{"compound": "Y3Ir2Cu", "space_group": "Pnma, No. 62", "method": "DFT-r2SCAN", "ΔHf [eV/atom]": -0.7}
{"compound": "Nb2IrZn", "space_group": "Pmmm, No. 47", "method": "DFT-r2SCAN", "imaginary part of the dielectric constant due to interband transitions at 0.5 eV": 64, "imaginary part of the dielectric constant due to interband transitions at 0.75 eV": 54, "imaginary part of the dielectric constant due to interband transitions at 1 eV": 36, "imaginary part of the dielectric constant due to interband transitions at 1.25 eV": 25, "imaginary part of the dielectric constant due to interband transitions at 1.5 eV": 23, "imaginary part of the dielectric constant due to interband transitions at 2 eV": 22}
{"compound": "BaCu(TeO3)2", "space_group": "C2/c, No. 15", "method": "r2SCAN+U", "unsigned quadrupole coupling constant (QCC) of Cu [MHz]": 38.2, "highest ν_NQR(Cu) [MHz]": 19.2, "Vzz at the Te nucleus [×10²¹ V/m²]": -43.8, "Te-site field-gradient asymmetry parameter": 0.18}
{"compound": "Sr2RhIr3Sn4", "space_group": "P-4m2, No. 115", "method": "DFT-r2SCAN", "C11 [GPa]": 145, "C12 [GPa]": 87.1, "C13 [GPa]": 98.2, "C33 [GPa]": 154, "C44 [GPa]": 34.7, "C66 [GPa]": 38.9}
{"compound": "La7CoPt4", "space_group": "Cm, No. 8", "method": "DFT-r2SCAN", "Vzz at the Co nucleus [×10²¹ V/m²]": -0.92, "Co-site field-gradient asymmetry parameter": 0.02, "unsigned quadrupole coupling constant (QCC) of Co [MHz]": 9.39, "highest ν_NQR(Co) [MHz]": 2.01}
{"compound": "AgGaO(SO4)", "space_group": "C2/c, No. 15", "method": "DFT-r2SCAN", "pressure coefficient of the band gap dE_g/dP [meV/GPa]": 34.3, "calculated volume deformation potential of the band gap aV [eV]": -2.94, "calculated direct-gap volume deformation potential aV [eV]": -3.06, "bulk modulus (K) [GPa]": 85.7}
{"compound": "Ba3LaY2Te6", "space_group": "C2/m", "method": "r2SCAN+rVV10", "average partial charge on barium by Bader partitioning [e]": 1.27, "average partial charge on lanthanum by Bader partitioning [e]": 1.56, "average partial charge on yttrium by Bader partitioning [e]": 1.75, "average partial charge on tellurium by Bader partitioning [e]": -1.48}
{"compound": "RhIr2Sn4", "space_group": "R-3m", "method": "DFT-r2SCAN", "average partial charge on rhodium by Bader partitioning [e]": -0.62, "average partial charge on iridium by Bader partitioning [e]": -1.17, "average partial charge on tin by Bader partitioning [e]": 0.74}
{"compound": "NaPd3H2", "space_group": "Cmmm, No. 65", "method": "DFT-r2SCAN", "C55 [GPa]": 10.7, "C66 [GPa]": 36.8}
{"compound": "La3ONSe2", "space_group": "C2/m, No. 12", "method": "DFT-r2SCAN", "C11 [GPa]": 120, "C12 [GPa]": 38.4, "C13 [GPa]": 34.2, "C22 [GPa]": 127, "C23 [GPa]": 50.6, "C33 [GPa]": 98.4}
{"compound": "HfTi2N4", "space_group": "Cmcm, No. 63", "method": "DFT-r2SCAN", "remark": "metallic, and in good metals electrons carry most of the heat", "B/G ratio": 1.57, "longitudinal elastic wave velocity (vl) [km/s]": 8.03, "transverse sound velocity [km/s]": 4.71, "Debye sound velocity vD [km/s]": 5.22, "Debye temperature TD [K]": 715, "minimum lattice thermal conductivity [W/(m K)]": 2.1}
{"compound": "MgCr2Ir3", "space_group": "P4/mmm", "method": "DFT-r2SCAN", "average spin moment ms per Cr site including the moments it induces [Bohr magnetons]": 2.15}
{"compound": "Sc5Ga2Sb2", "space_group": "Cmce, No. 64", "method": "DFT-r2SCAN", "D(EF) with spin-orbit interaction [per eV per atom]": 0.39}
{"compound": "Cr2FeN", "space_group": "Cmcm, No. 63", "method": "DFT-r2SCAN", "minimum Cr–N interatomic distance [Å]": 1.97, "minimum Cr–Fe interatomic distance [Å]": 2.59}
{"compound": "C16H18CuN4O12", "space_group": "P-1", "method": "r2SCAN+rVV10", "average Bader volume per N atom [Å³]": 14.0, "average Bader volume per H atom [Å³]": 3.4, "average Bader volume per Cu atom [Å³]": 9.6, "average Bader volume per C atom [Å³]": 7.9, "average Bader volume per O atom [Å³]": 16.0}
{"compound": "Co7Si", "space_group": "Fm-3m, No. 225", "method": "DFT-r2SCAN", "bulk modulus [GPa]": 205}
{"compound": "YNpBr6", "space_group": "C2, No. 5", "method": "r2SCAN+rVV10", "calculated bandgap [eV]": 1.8}
{"compound": "AgGa2Te4", "space_group": "P-42m, No. 111", "method": "r2SCAN+rVV10", "free-carrier plasma energy without interband screening [eV]": 2.72, "minimum Drude plasma frequency over polarization directions [eV]": 1.27, "lowest-energy plasmon [eV]": 14.99, "opaque-surface solar absorptance α_sol [%]": 70, "T_vis of a 10 nm film [%]": 68, "width of the photon-energy range with hyperbolic dispersion [eV]": 0.40}
{"compound": "Na5CaH7", "space_group": "Cmcm, No. 63", "method": "DFT-r2SCAN", "valence-band separation Ev1 − Ev2 [eV]": 0.00}
{"compound": "KAgHfTe3", "space_group": "P21/m", "method": "r2SCAN+rVV10", "average Bader volume per K atom [Å³]": 21.7, "average Bader volume per Ag atom [Å³]": 21.1, "average Bader volume per Hf atom [Å³]": 15.0, "average Bader volume per Te atom [Å³]": 41.3}
{"compound": "Ba3Au3Al", "space_group": "C2/m", "method": "DFT-r2SCAN", "cell volume per atom [A^3/atom]": 31}
{"compound": "K6NbAs3O", "space_group": "P213, No. 198", "method": "r2SCAN+rVV10", "bulk modulus [GPa]": 22}
{"compound": "C5H3BrOS", "space_group": "P21/c", "method": "DFT-HSE06", "calculated minimum vertical gap between the valence and conduction bands [eV]": 3.64, "bandgap calculated with spin–orbit coupling (SOC) [eV]": 3.44}
{"compound": "Sc4CoRh3", "space_group": "P4/mmm, No. 123", "method": "DFT-r2SCAN", "average partial charge on scandium by Bader partitioning [e]": 1.54, "average partial charge on cobalt by Bader partitioning [e]": -1.39, "average partial charge on rhodium by Bader partitioning [e]": -1.59}
{"compound": "LaPtCu", "space_group": "P-6m2, No. 187", "method": "DFT-r2SCAN", "elastic shear modulus [GPa]": 17.2, "elastic modulus [GPa]": 48.6, "Poisson's ratio": 0.42, "density [g/cm^3]": 10.2, "bulk modulus (K) [GPa]": 92.4, "universal anisotropy index A^U": 1.7}
{"compound": "Na2MgZrS4", "space_group": "P2/m, No. 10", "method": "DFT-r2SCAN", "ΔE_hull [meV/atom]": 11, "cohesive energy [eV/atom]": 4.37, "density [g/cm^3]": 2.99}
{"compound": "Y2CuSi", "space_group": "P21/m", "method": "DFT-r2SCAN", "volume dependence of the magnetic moment, ∂ln m/∂ln V": 0.33, "bulk modulus (K) [GPa]": 79.0}
{"compound": "LaScSb", "space_group": "I4/mmm, No. 139", "method": "r2SCAN+rVV10", "Vzz at the La nucleus [×10²¹ V/m²]": -2.00, "La-site field-gradient asymmetry parameter": 0.00, "unsigned quadrupole coupling constant (QCC) of La [MHz]": 9.99, "highest ν_NQR(La) [MHz]": 2.14, "Vzz at the Sc nucleus [×10²¹ V/m²]": -1.71, "Sc-site field-gradient asymmetry parameter": 0.37}
{"compound": "La2PbSb", "space_group": "Cmcm, No. 63", "method": "r2SCAN+rVV10", "density of states at the Fermi level [per eV per atom]": 0.52}
{"compound": "Y4RhIr", "space_group": "C2/c", "method": "DFT-r2SCAN", "cell volume per atom [A^3/atom]": 25}
{"compound": "TlMo2O2Cl7", "space_group": "P-1, No. 2", "method": "r2SCAN+U+rVV10", "ΔE_hull [meV/atom]": 30, "density [g/cm^3]": 3.96, "SOC-corrected formation energy [eV/atom]": -1.246}
{"compound": "LuCu2ScO2Se2", "space_group": "P4mm, No. 99", "method": "DFT-r2SCAN", "effective mass of electrons [m_0]": 1.50}